| compound | symmetry | system | method | remark | result |
|---|---|---|---|---|---|
| CrAu4 | I4/m | no spin | PBE | - | energy relative to the ferromagnetic start 1435 meV per Cr atom |
| AuAlTeSe | P4/nmm | -1.5% biaxial strain in the (001) plane | rev-vdW-DF2 | - | lattice constant a 3.767 Å; lattice constant c 13.08 Å; density 7.704 g/cm³; mean distance to the nearest neighbour 2.613 Å; shortest distance from Au to its first shell of neighbours 2.664 Å; longest distance from Au to its first shell of neighbours 2.664 Å |
| InAl2P3 | I-4m2 | - | LDA | - | lowest optical phonon at the zone centre (negative if imaginary) 86.17 cm⁻¹; mean electronic relative permittivity 9.104 |
| CoTiF6 | Fm-3m | -1.5% biaxial strain in the (001) plane | AM05 | not the ground state | magnetic moment 0.4 μB/atom |
| La2PtO4 | I4/mmm | on the lattice of La2CuO4 | PBE | doubtful | density of states within about 0.2 eV of the Fermi level 0.280 states/eV per atom |
| WMoO6 | Pmma | Pmma order with 33% unlike pairs | SCAN | doubtful: it includes the strain energy of another functional's geometry | formation energy -2.2 eV/atom |
| Ba3HfNb2O9 | P4/mmm | - | r2SCAN+rVV10 | doubtful: it includes the strain energy of another functional's geometry | formation energy -3.4 eV/atom |
| W3ReTe8 | P-6m2 | at 1.5 GPa | rVV10 | - | volume 26 Å³/atom |